crystal; space group; case; functional; remark; surface energy [J/m2]
Pd5NiGeSi2(010) surface; Amm2; 11.3 Å film; HSE03; doubtful: it includes the strain energy of another functional's geometry; 1.44
Pd2Au8Al(100) surface; C2/m; 13.8 Å film; HSE06; doubtful: it includes the strain energy of another functional's geometry; 1.20
KYO2(11-20) surface; P6_3/mmc; 8.6 Å film; r²SCAN; -; 1.19
Ir5Rh4(001) surface; Immm; 11.4 Å film; HSE06; doubtful: it includes the strain energy of another functional's geometry; 3.23
Zr2PtGe2(100) surface; P4/mbm; 6.5 Å film; r²SCAN+SOC; doubtful: it includes the strain energy of another functional's geometry; 1.58
Y4Sc3; I4/mmm; (101) surface, 13.6 Å film; r²SCAN; doubtful: it includes the strain energy of another functional's geometry; 1.12
CaYS2; P4/mmm; (110) surface, 8.3 Å film; PET-OMat-S (machine-learned potential); -; 0.47
SrCa2Zn2Si2; R-3m; (11-20) surface, 4.2 Å film; PBEsol; -; 0.92
Ru2Co; P-6m2; (11-20) surface, 6.6 Å film; PBEsol; -; 3.44
Ta3O7F(010) surface; Cmmm; 5.3 Å film; LDA; doubtful: it includes the strain energy of another functional's geometry; 1.78
Mn2Ga2Si(0001) surface; P-3m1; 10.0 Å film; PBEsol; -; 1.77
CsCl-type neptunium monotelluride(110) surface; -; 7.8 Å film; PBEsol; -; 0.81
RhCuSe4; P2/m; (100) surface, 9.6 Å film; PET-OMat-S (machine-learned potential); -; 0.36
Ba3SrCa2(110) surface; P4/mmm; 13.2 Å film; r²SCAN; -; 0.36
MgAl2GeO6(100) surface; C2/c; 7.9 Å film; MACE-MPA-0 (machine-learned potential); -; 0.21
WMo2Ge6(010) surface; Fmmm; 8.2 Å film; MS1; doubtful: it includes the strain energy of another functional's geometry; 1.71
Zr2Ti3RuN6; C2/m; (010) surface, 4.6 Å film; PET-OMat-S (machine-learned potential); -; 2.32
BaSr2Au6(10-10) surface; P6/mmm; 7.1 Å film; N12; doubtful: it includes the strain energy of another functional's geometry; 0.68
ZrNb2Mo; P4/mmm; (110) surface, 6.8 Å film; r²SCAN+SOC; -; 2.14
Ba3Mg2Zn(110) surface; P4/mmm; 11.6 Å film; PBEsol; -; 0.47
PdNi4Cu4; I4/mmm; (110) surface, 10.7 Å film; r²SCAN; -; 2.32
Y2SiS(101) surface; I4_1/amd; 10.1 Å film; LDA; doubtful: it includes the strain energy of another functional's geometry; 1.43
La2RhGa(010) surface; P2_1/m; 7.8 Å film; r²SCAN; -; 0.91
Pd2Ni(100) surface; I4/mmm; 6.8 Å film; r²SCAN; -; 1.88
Mg3Y2(110) surface; P4/mmm; 5.3 Å film; PBEsol; -; 0.94
Ti3Se(010) surface; Cmcm; 4.7 Å film; r²SCAN; -; 1.99
AuAg4In(100) surface; Cmmm; 6.1 Å film; HSE06; doubtful: it includes the strain energy of another functional's geometry; 0.84
Sc4Ga2O(100) surface; I4/mmm; 10.4 Å film; LDA; doubtful: it includes the strain energy of another functional's geometry; 1.54
MgLaAu2Zn2; P-3m1; (10-10) surface, 15.5 Å film; MACE-MPA-0 (machine-learned potential); -; 1.00
Ta4Rh; I4/m; (110) surface, 10.1 Å film; r²SCAN+D3(BJ)-ATM; -; 3.80
Ge3SiC; Cm; (010) surface, 3.7 Å film; r²SCAN; -; 0.78
dipotassium trisulfide(100) surface; Cmc2_1; 14.3 Å film; r²SCAN; -; 0.29